First-principles data

Within harmonic transition-state theory on RPBE//rev-vdW-DF2, the decomposition of surface-bound CH₃NC to surface-bound CH₂NC and hydrogen adatom on Rh(111) is found to have a log10 of the forward rate coefficient in s⁻¹ at 200 °C of -0.8, a log10 of the forward rate coefficient in s⁻¹ at 300 °C of 1.2, a log10 of the forward rate coefficient in s⁻¹ at 400 °C of 2.7 and a 300 °C reverse rate constant per site at unit coverages, log10(k/s⁻¹) of 3.6.
Within ωB97M-V//ωB97X-D3(BJ), the gas-phase dissociative electron attachment e⁻ + GeCpCl3 → GeCl3 + Cp⁻ (remark: not checked against measurements) is found to have a thermochemical onset at 0 K of 0.76 eV.
An O atom (neighbours Zn at 1.89 Å (which has 4 O), Zn at 1.99 Å (4 O), Zn at 2.03 Å (4 O), Zn at 2.08 Å (4 O)) in amorphous indium gallium zinc oxide with an atomic ratio of In:Ga:Zn = 1:1:4 (defect-free quenched configuration #4, spectral broadening 1 eV, measured ZnO peak used as the energy calibration standard) was studied in LAK with a full core hole on r2SCAN geometries (remark: not checked against measurements; a learned potential made the glass), where its O K-edge absorption cross section at the 1st of 2 peaks equals 1.10 Mb and its oxygen K-edge photoabsorption cross section at peak 2 of 2 equals 0.52 Mb.
The Fᵢ–P_Si complex in zincblende GeSi (an ordered alloy, charge 0, atom: P with 4 Ge at 2.37 to 2.45 Å and 1 F at 2.57 Å, part of the defect) was studied in HSE06 ΔSCF on r2SCAN geometries (remark: such values missed their lab check, which had only other elements; one k-point can split like atoms by about 0.3 eV), where its ΔEB(P 2p) relative to P_Ge (q = +1) equals -0.67 eV.
Within HSE06, nitrogen substituting for oxygen in amorphous Ga₂O₃ (on a threefold-coordinated O site with Ga neighbors at 1.83, 1.90 and 1.93 Å in the pristine host) (remark: a learned potential made the glass; not checked against measurements, and a related check on crystals missed; one site in one model) is found to have a transition level (+/-) above Ev of 1.89 eV.
H atom loss from gaseous CHF₂CH₂ to form CHF₂CH (parent molecule: 2,2-difluoroethyl radical) was studied in PBE0-D3(BJ)//ωB97X-D3(BJ) (remark: not checked against measurements), where its dissociation energy at 0 K equals 4.63 eV.
The reaction 1/2 F2(g) → F(surface) on ruthenium (0001) surface, bare before adsorption, with 5.3 × 10¹⁴ F atoms/cm² adsorbed (cell area 0.76 nm²) was studied in RPBE//r2SCAN+rVV10 (remark: r2SCAN+rVV10 missed its lab check), where its integral reaction energy at this coverage, averaged from zero coverage equals -2.71 eV and its mean energy change of the reaction on going from 4.0 nm⁻² to this coverage equals -2.62 eV.
Si_S in wurtzite CdS (space group P6₃mc, #186) was studied in HSE06, where its dNN(Si–Cd) at q = -1 equals 2.49 Å and its off-center displacement of Si (charge state -1) equals 0.08 Å.
aluminum substituted for cobalt at the Σ11 (113)[11̄0] symmetrical tilt grain boundary in fluorite-structured CoSi₂ (1 solute atom per 0.94 nm²) was studied in PBEsol (remark: not checked against measurements), where its solute segregation energy to the energetically preferred site from a substitutional site in bulk CoSi₂ (negative if bound) equals -0.92 eV.
Ruthenium diffusion by exchange with a vacancy in MoN (space group Pnma, #62) (substituting for Mo, with an Mo vacancy partner, cell setting b < c < a) was studied in r²SCAN, where its Bader charge of Ru in the lowest-energy configuration equals 0.94 e, its local magnetic moment on Ru in the most stable configuration equals 0.0 μ_B, its relaxation volume in the lowest-energy state equals -6.2 Å3 and its minimum Ru-N distance in the ground state equals 2.06 Å.
An O atom (neighbours Ga at 2.01 Å (which has 5 O), In at 2.11 Å (5 O), In at 2.17 Å (6 O); 2.05 Å from the defect) at an O vacancy (charge +2; the missing O was bonded to 3 In and 1 Ga; nearest metals In at 2.0 Å, In at 2.2 Å, Ga at 2.8 Å, In at 2.8 Å and In at 3.5 Å) in amorphous InGaZnO₄ cooled from the melt at 270 K/ps was studied in LAK on r2SCAN geometries (remark: such values missed their lab check; a learned potential made the glass; the structure isn't a minimum in HSE06; includes a lasting rearrangement of the glass), where its oxygen-17 quadrupolar coupling C_Q equals 6.80 MHz and its quadrupole asymmetry parameter η equals 0.11.
Within CCSD(T)//ωB97X-D3(BJ), the electron-impact fragmentation of Ge(O)H gas into the cation GeO⁺ and the atomic anion H⁻ (remark: not checked against measurements) is found to have a thermochemical onset at 0 K of 10.91 eV.
Within CCSD(T)//ωB97X-D3(BJ), the electron-impact fragmentation of As(O)H₂ gas into the cation AsH₂⁺ and the atomic anion O⁻ (remark: not checked against measurements) is found to have a thermochemical onset at 0 K of 11.23 eV.
an adlayer of iPr-amd on Co/Si-terminated CoSi(100) (1.56 nm² cell, iPr-amd: N,N'-diisopropylacetamidinate) was studied in r2SCAN+rVV10//rev-vdW-DF2 (remark: not checked against measurements; a forced packing, past saturation; the slab's lower magnetic state isn't used), where its average formation energy per adsorbate at a coverage of 2.6 nm⁻², relative to gas-phase CH₄, NH₃ and H₂ equals 6.88 eV.
Within r2SCAN+rVV10, a gain peak (mostly the O-H stretch of hydrogen-bonded OH bonded to Si) in the infrared difference spectrum (after less before, reacting groups only, field normal to the surface, 20 cm-1 line width) of the step O-HfCl3* + N2H4 → O-HfCl2(NHNH2)* + HCl (earlier: HfCl4 binds at O-H and loses Cl as HCl) on α-cristobalite SiO2(101) with 4.9 single silanols per nm² (1.6 nm² cell) (remark: not checked against measurements; the product may have lower forms) is found to have a ΔIIR gained per cell (equal-height single line) of 230 km/mol.
a pair of neutral O and Ir atoms in vacuum (unrestricted formalism, lowest electronic state obtained) was studied in scalar-relativistic r2SCAN, where its net number of unpaired electrons at 0.2 Å equals 1, its net number of unpaired electrons at 0.25 Å equals 1, its net number of unpaired electrons at 0.3 Å equals 1, its net number of unpaired electrons at 0.35 Å equals 3, its net number of unpaired electrons at 0.4 Å equals 3 and its net number of unpaired electrons at 0.45 Å equals 3.
Within optB88-vdW on rev-vdW-DF2 geometries, an ordered monolayer of the carboxylic acid C12H24O2 (R-COOH → RCOO* + H*, R = undecyl, H* on a surface anion) on adsorbate-free monoclinic HfO₂(001) surface (coverage 2.53 molecules nm⁻², 2 per surface cell) (remark: not checked against measurements; includes a rearrangement of the surface) is found to have a reaction energy per molecule relative to the uncoated surface and gas-phase molecules (negative = favorable) of -3.76 eV.
The In_Si–B_Si complex in diamond cubic Si (charge -1, C3v symmetry, atom: the defect's B, with 3 Si and 1 In as neighbours) was studied in r²SCAN, where its ωE (stiffest axis, all other atoms clamped) equals 605 cm-1, its single-atom vibrational frequency along the axis of intermediate stiffness with all other atoms frozen equals 597 cm-1 and its Einstein wavenumber along the softest principal axis (all other atoms fixed) equals 425 cm-1.
Within ωB97M(2)//PBE0-D3(BJ), the gas-phase reaction In(nBu)Cl2 → InCl2 + nBu (remark: not checked against measurements) is found to have a bond dissociation enthalpy (BDE) at 298 K of 258.5 kJ mol⁻¹.
Within PBE0-D3(BJ), gaseous LaCl2(OEt) is found to have a La-L bond length (L bound through Cl) of 2.613 Å, a La-L bond length (L bound through O) of 2.073 Å, a partial charge on the central La from IAO population analysis of 1.22 e and a q(La) of the central atom from Bader analysis of 2.12 e.
Within PBE0-D3(BJ)/SMD//B3LYP-D4, Ge-O bond breaking by acid hydrolysis (H₃O⁺, aqueous) in the Ge(OH)₃-OGe(OH)₃ cluster model of GeO₂ (3 additional explicit water molecules, 1 M etchant, associative pathway, not the lowest path found) (remark: this method missed its lab check; probably too high, as the hydronium must stay beside the bond) is found to have a maximum Gibbs energy rise from the reactants or any minimum to a later transition state at 25 °C of 52.3 kJ mol⁻¹.
Within spin-polarized r2SCAN+rVV10 on geometries relaxed without spin, an MFM capacitor of tetragonal (P4mm) KNbO₃ (001) with its TiC(001) top and bottom electrodes shorted (16 cation planes thick, ending in NbO2 below and KO above, rock-salt TiC strained to fit the film, abrupt single-domain model, at the top electrode) (remark: the same calculation in r2SCAN+rVV10 missed its lab check; the electrode is strained by up to 8.1%; sensitive to the k-mesh; carriers spilled into the film in r2SCAN+rVV10, so barriers and fields reflect a pinned band edge, not the interface; includes any change in the interface's bonding) is found to have an n-type Schottky barrier for P away from the electrode relative to P toward it of 0.72 eV.
gaseous RuF5 (name: ruthenium pentafluoride) was studied in ωB97M-V//ωB97X-D3(BJ) (remark: a ground state's spin is unsure), where its change in anion energy upon geometry optimization from the neutral structure equals -0.58 eV.
single bismuth atom on free-standing monolayer 1H-MoS₂ with O in place of both S atoms of one column (at the first-order saddle point of the penetration path) was studied in r2SCAN+rVV10, where its absolute out-of-plane displacement from the sheet mid-plane equals 0.39 Å, its Bi Bader charge equals 0.70 e, its Hirshfeld spin moment of Bi equals 0.03 μ_B, its N↑ − N↓ equals 1 μ_B, its shortest Bi-S distance equals 2.44 Å and its shortest Bi-Mo distance equals 2.53 Å.